Computed values

compound	theory	remark	length of the breaking Rh-Cl bond in the transition state [Å]	length of the forming Cl-B bond in the transition state [Å]	rigid-slab imaginary frequency at the first-order saddle point, given as a positive number [cm^-1]	transition-state net Bader charge of the adsorbate [e]	ZPE(TS) − ZPE(reactant state) [eV]
step in which adsorbed RhCl(CO)2 and adsorbed B react to give adsorbed Rh(CO)2 and adsorbed BCl on Rh(211)	rev-vdW-DF2	a lower path, on which other bonds change too, may exist; the barrier may be too low, as DFT didn't follow the whole path	2.63	2.26	147	-0.26	-0.02